Calculated properties

formula, case, theory, shortest bond from adsorbate N to surface Hf [Å], shortest bond from adsorbate H to surface Hf [Å], shortest bond from adsorbate Si to surface O [Å], largest change in Si-H bond length on adsorption [Å], largest change in Si-N bond length on adsorption [Å], largest change in C-N bond length on adsorption [Å]
"SiH3(NEt2) adsorbed on hydroxylated monoclinic HfO2(-111), with 2.3 terminal OH and 2.3 bridging OH per nm²", "undissociated, 0.76 molecules/nm²", r2SCAN+rVV10, 2.55, 2.09, 1.80, 0.262, 0.142, 0.036